Simulation summary

With transition-state theory on HSE06-D3(BJ)//r2SCAN+rVV10, we obtain for the reaction O-H* + SiHCl3 → O-SiCl3* + H2 (first ligand exchange) on amorphous SiO2 surface with 4.1 OH groups per square nanometer (1.45 nm² supercell) (remark: r2SCAN+rVV10 missed its lab check on barriers; one patch of a glass that a learned potential made) a log10 of the reaction rate per free site (s⁻¹) from the gas phase at 1 Torr and 100 °C of -7.3, a log10 of the reaction rate per free site (s⁻¹) from the gas phase at 1 Torr and 200 °C of -5.6, a log10 of the reaction rate per free site (s⁻¹) from the gas phase at 1 Torr and 300 °C of -4.5, a log10 of the reaction rate per free site (s⁻¹) from the gas phase at 1 Torr and 400 °C of -3.8, a lg(k/s⁻¹) for passage over the barrier from the adsorbed state at 100 °C of -6.0 and a lg(k/s⁻¹) for passage over the barrier from the adsorbed state at 200 °C of -2.3.
With LDA, we obtain for polar orthorhombic HfO2 with Ti substituting for 6.25% of the cations (coherently strained (111) film, +3% biaxial, disorder represented by one Hf30Ti2O64 quasirandom cell, single ferroelectric domain, 1-axis long, 3-axis parallel to the fluorite-referenced polarization) (remark: not checked against measurements; linear only in small strains) an elastic tensor component C11 of 237 GPa, an elastic tensor component C22 of 362 GPa, an elastic tensor component C33 of 372 GPa, an elastic tensor component C23 of 101 GPa, an elastic tensor component C13 of 53 GPa and an elastic tensor component C12 of 68 GPa.